| Crystal | System | Theory | Remark | Result |
|---|---|---|---|---|
| perfect crystal of fcc Cu | strained in tension perpendicular to (111) at 0 K, lateral lattice vectors frozen, shear not allowed, minimal cell and hence no slip, tensile stress > 0 | PBEsol | - | σ_n at ε = 30% 24.2 GPa; σ_n at ε = 33% 22.8 GPa |
| amorphous InGaZnO_x (In/Ga/Zn molar ratio 1/1/2) | O atom (neighbours Ga at 1.89 Å (which has 4 O), Zn at 1.97 Å (5 O), Zn at 2.06 Å (4 O), In at 2.63 Å (6 O); 2.02 Å from the defect) at an O vacancy (charge +2; the missing O was bonded to 2 In and 2 Zn; nearest metals Zn at 2.0 Å, In at 2.4 Å, In at 2.4 Å, Zn at 3.0 Å and Ga at 3.4 Å), broadening = 1 eV, energy calibrated to expt. ZnO peak | r2SCAN with half a core hole | such values missed their lab check; a learned potential made the glass; includes a lasting rearrangement of the glass | onset energy of the oxygen K-edge NEXAFS spectrum at the 0.25 Mb level 531.52 eV; normalized first moment of the O K-edge XAS spectrum over 528–548 eV 538.48 eV; O K-edge XAS peak position (only peak) 535.5 eV |